Within DFT-PBE, a B substitutional on C (next to 3 Si and 1 W) in WSiC2 (P3m1) (1/16 substitution) is found to have a density of states within about 0.4 eV of the Fermi level of 0.337 states/eV per atom.

Within rev-vdW-DF2, a vanadium substitutional on Ta in WTaS3Te (P3m1) (1/4 substitution) is found to have a density of states within about 0.4 eV of the Fermi level of 0.470 states/eV per atom.

A Br substitutional on Se (site 6 of 7) in Pt3TiSSe7 (Pm) (x_Br = 14.3%) was studied in DFT (LDA), where its density of states within about 0.4 eV of the Fermi level equals 0.356 states/eV per atom.

Within DFT (r2SCAN), In2CaSi2 (P4mm) (remark: doubtful) is found to have a density of states within about 0.4 eV of the Fermi level of 0.153 states/eV per atom.

Within DFT-PBE, a neutral Sr vacancy defect in NbTiSr2O6 (Fm-3m) (30-atom supercell) is found to have a density of states within about 0.4 eV of the Fermi level of 0.131 states/eV per atom.

Within GFN1-xTB (tight binding), Al substituting for C in Si7C (R3) (1 in 4) is found to have a density of states within about 0.4 eV of the Fermi level of 0.279 states/eV per atom.

A Zn substitutional on Ga (2-fold site) in Ga5Pd (I4/mcm) (1/20 substitution) was studied in DFT (r2SCAN), where its density of states within about 0.4 eV of the Fermi level equals 0.234 states/eV per atom.

Within DFT-PBE, a neutral S-on-P antisite in NbPS (Immm) (30-atom cell) is found to have a density of states within about 0.4 eV of the Fermi level of 0.537 states/eV per atom.

A Sb substitutional on Sn (next to 3 Ge and 1 Si) in Sn2SiGe3 (P3m1) (1/8 substitution) was studied in DFT-PBEsol, where its density of states within about 0.4 eV of the Fermi level equals 0.199 states/eV per atom.

In3TiO6 (R3) was studied in RPBE+U, where its density of states within about 0.4 eV of the Fermi level equals 0.245 states/eV per atom, its spin polarisation near the Fermi level equals 52.53 % and its largest spin moment on one atom equals 0.370 μB.

A neutral Al vacancy defect (next to 6 Al and 6 Cu) in η2-CuAl (30-atom supercell) was studied in DFT-PBE, where its density of states within about 0.4 eV of the Fermi level equals 0.244 states/eV per atom.

Within DFT (r2SCAN), Sc substituting for Hf (site 2 of 3) in Hf2VC3 (P2/m) (25% Sc) is found to have a density of states within about 0.4 eV of the Fermi level of 0.265 states/eV per atom.

A C substitutional on Si in ordered Sn0.875Si0.125 (P-43m) (1/4 substitution) was studied in DFT-PBE, where its density of states within about 0.4 eV of the Fermi level equals 0.120 states/eV per atom.

Within DFT-PBEsol, Pd4Sb4Te3Se (R3) is found to have a density of states within about 0.4 eV of the Fermi level of 0.428 states/eV per atom and an energy of mixing from PdSbSe and PdSbTe in the P213 structure of 9.545 meV/atom.

Within DFT-PBEsol, Pb substituting for Nb (site 5 of 5) in Ta3Nb5N8 (Pm) (10% Pb) is found to have a density of states within about 0.4 eV of the Fermi level of 0.225 states/eV per atom.

Zr4CN3 (P4/mmm) (+2.4% biaxial strain in the (001) plane) was studied in DFT-PBE, where its density of states within about 0.4 eV of the Fermi level equals 0.314 states/eV per atom.